According to DD-RSH-CAM, ruthenium at the hafnium position (Ru_{Hf}) in hafnium dioxide in P4_2/nmc, #137 (remark: this charge state isn't settled) has a d_min(Ru–O), q = -2 of 2.09 Å, an off-center distance of the Ru dopant, charge state -2 of 0.19 Å, a d_min(Ru–O), q = -4 of 2.05 Å and an off-center distance of the Ru dopant, charge state -4 of 1.29 Å.
At the hybrid DFT (HSE06) level, ruthenium at the indium position (Ru_{In}) in bixbyite indium sesquioxide in Ia-3, #206 (8a site, CN = 6 (O), d_avg = 2.18 Å) shows a d_min(Ru–O), q = +3 of 1.95 Å, an off-center distance of the Ru dopant, charge state +3 of 0.01 Å, a d_min(Ru–O), q = +2 of 1.97 Å, an off-center distance of the Ru dopant, charge state +2 of 0.00 Å, a d_min(Ru–O), q = +1 of 2.02 Å and an off-center distance of the Ru dopant, charge state +1 of 0.00 Å.
According to DFT (r2SCAN), ruthenium at the lithium position (Ru_{Li}) in ferroelectric LN has a d_min(Ru–O), q = +7 of 1.79 Å, an off-center distance of the Ru dopant, charge state +7 of 0.14 Å, a d_min(Ru–O), q = +6 of 1.77 Å, an off-center distance of the Ru dopant, charge state +6 of 0.14 Å, a d_min(Ru–O), q = +5 of 1.84 Å and an off-center distance of the Ru dopant, charge state +5 of 0.14 Å.
At the hybrid DFT (HSE06) level, ruthenium at the titanium position (Ru_{Ti}) in cubic strontium titanium oxide shows a d_min(Ru–O), q = +4 of 1.83 Å, an off-center distance of the Ru dopant, charge state +4 of 0.00 Å, a d_min(Ru–O), q = +3 of 1.82 Å, an off-center distance of the Ru dopant, charge state +3 of 0.00 Å, a d_min(Ru–O), q = +2 of 1.87 Å and an off-center distance of the Ru dopant, charge state +2 of 0.00 Å.
At the hybrid DFT (HSE06) level, ruthenium at the yttrium position (Ru_{Y}) in trigonal yttrium oxyfluoride shows a d_min(Ru–O), q = 0 of 1.89 Å, an off-center distance of the Ru dopant, charge state 0 of 0.85 Å, a d_min(Ru–O), q = -1 of 1.95 Å, an off-center distance of the Ru dopant, charge state -1 of 1.02 Å, a d_min(Ru–O), q = -2 of 2.03 Å and an off-center distance of the Ru dopant, charge state -2 of 1.11 Å.
According to DD-RSH-CAM, ruthenium at the titanium position (Ru_{Ti}) in tetragonal lead titanium oxide in P4mm, #99 has a d_min(Ru–O), q = -2 of 2.08 Å, an off-center distance of the Ru dopant, charge state -2 of 0.35 Å, a d_min(Ru–O), q = -4 of 1.94 Å and an off-center distance of the Ru dopant, charge state -4 of 0.96 Å.
At the hybrid DFT (HSE06) level, a ruthenium interstitial defect (Ru_{i}) in cubic yttrium(III) oxide in Ia-3, #206 shows a d_min(Ru–O), q = +5 of 1.96 Å, a d_min(Ru–O), q = +4 of 1.95 Å, a d_min(Ru–O), q = +3 of 2.09 Å, a d_min(Ru–O), q = +2 of 2.17 Å, a d_min(Ru–O), q = +1 of 2.20 Å and a d_min(Ru–O), q = 0 of 2.39 Å.
At the hybrid DFT (HSE06) level, Ru on Sn's site in rutile SnO2 in P42/mnm shows a d_min(Ru–O), q = +1 of 1.95 Å, an off-center distance of the Ru dopant, charge state +1 of 0.00 Å, a d_min(Ru–O), q = 0 of 1.98 Å and an off-center distance of the Ru dopant, charge state 0 of 0.00 Å.
According to DD-RSH-CAM, a ruthenium interstitial defect (Ru_{i}) in Y3Al5O12 garnet has a d_min(Ru–O), q = +6 of 1.75 Å, a d_min(Ru–O), q = +5 of 1.82 Å, a d_min(Ru–O), q = +4 of 1.80 Å, a d_min(Ru–O), q = +3 of 1.91 Å, a d_min(Ru–O), q = +2 of 2.01 Å and a d_min(Ru–O), q = +1 of 2.00 Å.
At the hybrid DFT (HSE06) level, ruthenium at the titanium position (Ru_{Ti}) in anatase (titania) shows a d_min(Ru–O), q = +4 of 1.78 Å, an off-center distance of the Ru dopant, charge state +4 of 0.00 Å, a d_min(Ru–O), q = +3 of 1.77 Å, an off-center distance of the Ru dopant, charge state +3 of 0.10 Å, a d_min(Ru–O), q = +2 of 1.85 Å and an off-center distance of the Ru dopant, charge state +2 of 0.01 Å.
According to hybrid DFT (HSE06), ruthenium at the titanium position (Ru_{Ti}) in tetragonal barium titanium oxide in P4mm, #99 (remark: the perfect host is probably unstable at 0 K) has a d_min(Ru–O), q = -2 of 2.10 Å and an off-center distance of the Ru dopant, charge state -2 of 0.14 Å.
According to DD-RSH-CAM, interstitial Ru in B-Ta2O5 in C2/c has a d_min(Ru–O), q = 0 of 2.00 Å.